Ca2PbBr6, S substituting for Br (next to 1 Ca and 2 Pb) in a sheet, 1 in 18 by HSEsol -> computed widest gap near the Fermi level 3.195 eV, net spin moment of the cell 1 μB, largest spin moment on one atom 0.473 μB